First-principles data

Formula, Method, Shortest bond from adsorbate Cl to surface Ti [Å], Longest C-H bond length within the adsorbate [Å], C-Cl bond length within the adsorbate [Å]
CH₃Cl on the Si-terminated (111) surface of C54-phase TiSi₂, rev-vdW-DF2, 2.87, 1.10, 1.81